Compound & Space group & Case & Functional & Remark & Formation energy [eV] \\
\hline
Ca4Au5Si3 & Cm & neutral C interstitial, 36-atom cell, from the pure elements & HSE & doubtful: it includes the strain energy of another functional's geometry & 1.90 \\
InAl3AsSb3 & Amm2 & neutral Al-on-In antisite, 32-atom cell, from the pure elements & r²SCAN & - & -0.13 \\
BaGe3 & I4/mmm, #139 & neutral carbon interstitial, 32 atoms per supercell, pure elements as reference & SevenNet-l3i5 (machine-learned potential) & - & 1.73 \\
Ni5Ti5Ge6 & Pm, #6 & neutral antisite germanium on the nickel sublattice (site 2 of 4), 32 atoms per supercell, pure elements as reference & r²SCAN & - & 0.35 \\
Sn2AuPd8 & Immm, #71 & neutral antisite palladium on the tin sublattice, 33 atoms per supercell, pure elements as reference & PET-MAD-S 1.6 (machine-learned potential) & - & 2.49 \\
Sc4Ag2ZnAl & R-3m & neutral Ag-on-Zn antisite, 32-atom cell, from the pure elements & SevenNet-0 (machine-learned potential) & - & 0.13 \\
VNb4C2N3 & P3m1, #156 & neutral vacant carbon site (next to 3 Nb and 3 V), 40 atoms per supercell, pure elements as reference & PET-OMAD-S (machine-learned potential) & - & 1.67 \\
Al2CuNi3 & P4/mmm, #123 & neutral antisite nickel on the copper sublattice, 24 atoms per supercell, pure elements as reference & GGA-PBEsol & - & 0.12 \\
TaMo2S6 & - & neutral S vacancy (next to 2 Mo and 1 Ta) in a sheet, 27-atom cell, from the pure elements & GGA-PBEsol & - & 2.97 \\
Ag2Pt7La3 & C2/m, #12 & neutral vacant lanthanum site (16-fold site), 36 atoms per supercell, pure elements as reference & r²SCAN & - & 2.46 \\
Mn8Nb3Si & P3m1, #156 & neutral vacant niobium site (next to 12 Mn, 3 Nb and 1 Si), 36 atoms per supercell, pure elements as reference & r²SCAN & doubtful & 3.66 \\
TiPt3SSe7 & Cm & neutral Se vacancy (site 3 of 7), 24-atom cell, from the pure elements & SCAN+rVV10 & doubtful: it includes the strain energy of another functional's geometry & 2.14 \\